First-principles data

| Compound | Symmetry | Theory | Remark | net magnetization [Bohr magnetons per atom] |
|---|---|---|---|---|
| Ba2CrF6 | I4/mmm, No. 139 | r2SCAN | the magnetic order is undecided | 0.4 |
| CsInBr4 | I41/a, No. 88 | r2SCAN+rVV10 | - | 0.0 |
| NaVW2O8 | P1, No. 1 | r2SCAN+U | - | 0.2 |
| Cs2Rb2KF5 | P42/m, No. 84 | r2SCAN | - | 0.0 |
| HgMnWBr7 | C2/m, No. 12 | r2SCAN+U+rVV10 | - | 0.5 |
| HgAuSI | Pbcm, No. 57 | r2SCAN+rVV10 | - | 0.0 |
| Sc5Mg3Rh2Cd2 | F-43m | r2SCAN | - | 0.0 |
| Tl2HfF6 | P-3m1, No. 164 | r2SCAN0 | - | 0.0 |